Computed values

| Compound | System | Theory | Interatomic distance in the Br–Si bond to the surface before momentum transfer [Å] | Initial Bader charge of the Br recoil atom [e] |
|---|---|---|---|---|
| initially clean asymmetric-dimer Si(100)-p(2×2) with Br added to a coverage of 6.8 × 10¹⁴ atoms/cm² | recoil ejection of Br from the surface, bromine at the very top of the slab, attached through 1 Br–Si bond, recoiling perpendicularly outward, 0 K, 1.18 nm² cell | r2SCAN meta-GGA | 2.22 | -0.65 |